[r2SCAN meta-GGA] tetragonal SrMoO4, on the r2SCAN+rVV10 structure (remark: of the electrons alone, at long wavelengths): index of refraction = 1.87, birefringence = 0.00388 [observed: refractive index 1.91 (at 589 nm)]
[DFT (PBE)] Ba3Gd2P4S16 (space group Pbcn): Gd spin moment = 6.90 Bohr magnetons